First-principles data

formula  symmetry  theory  remark  result
rhodium iodide (RhI3)  C2/m  rev-vdW-DF2  not checked against measurements  free energy of formation at 200 °C from solid rhodium and I2 gas at 1 bar, with harmonic phonons -0.247 eV/atom; free energy of formation at 300 °C from solid rhodium and I2 gas at 1 bar, with harmonic phonons -0.185 eV/atom; free energy of formation at 400 °C from solid rhodium and I2 gas at 1 bar, with harmonic phonons -0.124 eV/atom
Ti5O9  P-1  optB88-vdW//rev-vdW-DF2  not checked against measurements; its phonons are doubtful; open d shells are described poorly without a U; a lower electronic state may exist  free energy of formation at 200 °C from solid titanium and O2 gas at 1 bar, with harmonic phonons -2.974 eV/atom; free energy of formation at 300 °C from solid titanium and O2 gas at 1 bar, with harmonic phonons -2.915 eV/atom; free energy of formation at 400 °C from solid titanium and O2 gas at 1 bar, with harmonic phonons -2.856 eV/atom
CrB-type NbB  Cmcm  rev-vdW-DF2  not checked against measurements  ΔGf(200 °C), harmonic approximation -0.780 eV/atom; ΔGf(300 °C), harmonic approximation -0.776 eV/atom; ΔGf(400 °C), harmonic approximation -0.771 eV/atom
hafnium boride (HfB12)  Fm-3m  r²SCAN+rVV10//rev-vdW-DF2  not checked against measurements  ΔGf(200 °C), harmonic approximation -0.213 eV/atom; ΔGf(300 °C), harmonic approximation -0.215 eV/atom; ΔGf(400 °C), harmonic approximation -0.217 eV/atom